Calculated properties

- ordered CdTe0.5Se0.5 (space group P-4m2): HSE06 with spin–orbit coupling undoped Seebeck coefficient (a, 600 K) -646 μV/K, undoped Seebeck coefficient (a, 900 K) -428 μV/K, undoped Seebeck coefficient (c, 600 K) -716 μV/K, undoped Seebeck coefficient (c, 900 K) -473 μV/K
- ErTlSe2 (space group R-3m): r²SCAN with spin–orbit coupling undoped conductivity over relaxation time (a, 900 K) 0.0023 ×10¹⁸ per Ω m s, undoped conductivity over relaxation time (c, 900 K) 0.0050 ×10¹⁸ per Ω m s
- MgRh2SnO6 (space group R3): DFT-r2SCAN rms displacement at 298 K (O, c) 0.069 Å, rms displacement at 298 K (O, perpendicular to c) 0.065 Å
- Hg2SO4 (space group P2/c): r²SCAN+rVV10 isochoric specific heat at 298 K 0.253 J/(g K)
- Cr3BO6 (space group Pnma): r²SCAN+U highest mode slope 5.8 cm-1/GPa, highest mode Gruneisen parameter 1.25, least Gruneisen parameter of modes from 50 cm-1 0.0, bulk modulus 219 GPa
- CaB2N2H10 (space group C2): r²SCAN and r²SCAN+rVV10 (remark: signs depend on the cell's orientation) Pockels coefficient (r32) 0.07 pm/V, Pockels coefficient (r52) -0.02 pm/V
- GdB12H12 (space group Cc): DFT-r2SCAN (remark: has imaginary modes; without LO-TO splitting) top optical phonon 2667 cm-1
- SnSr6O8 (space group Fm-3m): DFT-r2SCAN strongest infrared line 277 cm-1, strongest infrared line's intensity 4143 km/mol, total infrared intensity 8988 km/mol, highest polar longitudinal frequency 509 cm-1